Computed values

Q: What does r2SCAN-D4//PBE0-D3(BJ) give for the gas-phase reaction Bi(tBu)3 → Bi(tBu)2 + tBu (remark: not checked against measurements)?
A: The bond strength as the dissociation enthalpy at T = 298 K is 139.7 kJ/mol.